Computed values

According to DFT (r2SCAN), Pd2InSb in P-6m2 has an absorptive part of the interband relative permittivity at 3 eV of 10 and an absorptive part of the interband relative permittivity at 5 eV of 6.5. At the DFT (r2SCAN) level, InZn2ZrHf in Amm2 shows a Hf 5d PDOS at EF (states/eV/Hf atom) of 0.75, a Zr 4d PDOS at EF (states/eV/Zr atom) of 0.80, a Zn 3d PDOS at EF (states/eV/Zn atom) of 0.016, an In 5s PDOS at EF (states/eV/In atom) of 0.010 and an In 5p PDOS at EF (states/eV/In atom) of 0.20. At the DFT (r2SCAN) level, CrScN2 in R-3m shows an elastic shear modulus of 186 GPa, a modulus of elasticity in tension of 444 GPa, a Poisson's ratio of 0.19, a mass per unit volume of 5.21 g/cm^3, a bulk modulus B of 238 GPa and a universal anisotropic index of 0.03. According to DFT (r2SCAN), GaCa2SrO in P4/mmm has an absorptive part of the interband relative permittivity at 3 eV of 8.8 and an absorptive part of the interband relative permittivity at 5 eV of 4.2. According to DFT (r2SCAN), Ga2InPd2 in P-3m1 has an elastic shear modulus of 34.3 GPa, a modulus of elasticity in tension of 93.0 GPa, a Poisson's ratio of 0.36, a mass per unit volume of 8.73 g/cm^3, a bulk modulus B of 104 GPa and a universal anisotropic index of 0.84. According to DFT (r2SCAN), GaZn5Sr6 in Cmmm has an unscreened Drude plasma energy of 3.72 eV, an unscreened plasma energy (minimum over polarisation directions) of 3.66 eV, a lowest plasmon energy ħω_pl of 9.56 eV, a plasmonic figure of merit −ε′/ε″ at 633 nm of 0.66, a percentage of solar radiation absorbed by an opaque slab of 32 % and a light transmittance τv of a 10 nm layer of 38 %. According to DFT (r2SCAN), tin-119 Mössbauer spectra of SnCrGeO6 in P42nm has an isomer shift (IS) at the Sn site relative to CaSnO3 or SnO2 of 0.09 mm/s, an electric quadrupole splitting at the tin nucleus of -0.49 mm/s, a principal component of the electric field gradient at the tin site of 5.93 ×10²¹ V/m² and a ηQ(Sn) of 0.04. According to DFT (r2SCAN), Mn2LaC3 in Cmcm has a distance between nearest carbon atoms of 1.41 angstrom, a nearest-neighbour Mn–C distance of 1.92 angstrom and a nearest-neighbour La–C distance of 2.86 angstrom. At the DFT (r2SCAN) level, PaSr3O6 in R-3 shows a spontaneous magnetization of 0.065 T and a spin polarisation P(EF) of -100 %. According to r2SCAN with spin–orbit coupling, AgLa2FrS4 in Cmcm has a spin splitting ΔEVB of 0.00 meV, a spin-splitting parameter α of the valence band of 0.00 eV Å, a conduction-electron spin splitting of 0.00 meV and a k-linear conduction-band spin-splitting coefficient of 0.00 eV Å. At the r2SCAN+U+rVV10 level, TiPuTlCl6 in C2/c shows a magnetic moment of 0.78 μB per atom. At the DFT (r2SCAN) level, Co5Nb in F-43m shows an average net Bader charge per Nb atom of 1.22 e and an average net Bader charge per Co atom of -0.24 e. According to DFT (r2SCAN), Cs4IrO6 in R-3c has a μ_Ir of 0.36 Bohr magnetons. According to DFT (r2SCAN), LaCaNa2F8 in Pmmm has a nearest-neighbour Ca–F distance of 2.34 angstrom, a nearest-neighbour La–F distance of 2.41 angstrom and a nearest-neighbour Na–F distance of 2.41 angstrom. At the r2SCAN+rVV10 level, SnIn3Se6 in P21/m (remark: elastically unstable) shows a stiffness coefficient c46 of -5.6 GPa. At the r2SCAN+U level, VNa2OF4 in C2/c shows an average volume of sodium atoms by Bader partitioning of 8.4 Å^3, an average volume of vanadium atoms by Bader partitioning of 7.2 Å^3, an average volume of oxygen atoms by Bader partitioning of 18.5 Å^3 and an average volume of fluorine atoms by Bader partitioning of 14.9 Å^3. At the r2SCAN+rVV10 level, C4H12N6 in P21/c shows an average volume of carbon atoms by Bader partitioning of 6.7 Å^3, an average volume of hydrogen atoms by Bader partitioning of 5.4 Å^3 and an average volume of nitrogen atoms by Bader partitioning of 11.9 Å^3. At the hybrid DFT (HSE06) level, Cs2TiF6 in Fm-3m shows a theoretical band gap of 7.35 eV. At the DFT (r2SCAN) level, AuMn2Hf3 in P4/mmm shows a size of the spin moment per manganese atom with spin-orbit interaction included of 3.15 Bohr magnetons. According to hybrid DFT (HSE06), PtFeLiO4 in Imma has a max abs(m) in Fe atomic spheres of 4.06 Bohr magnetons and a max abs(m) in O atomic spheres of 0.21 Bohr magnetons. At the DFT (r2SCAN) level, Hf2ScBa3O9 in P-3m1 shows a N(EF) of 0.37 per eV per atom. At the r2SCAN+rVV10 level, C9H13Cl2CuN3 in P-1 shows a magnetic moment of 0.00 μB per atom. According to DFT (r2SCAN), Ca2SF2 in P-3m1 has a nearest-neighbour Ca–F distance of 2.34 angstrom and a nearest-neighbour Ca–S distance of 2.82 angstrom. At the r2SCAN+U level, MnCrTi3P6O24 in P1 shows a Cr NQCC (absolute value) of 24.7 MHz and a highest nuclear quadrupole resonance frequency of chromium of 13.4 MHz.